KHfTi2N4 (space group R3m) / r²SCAN / shear modulus 103 GPa / Young's modulus 258 GPa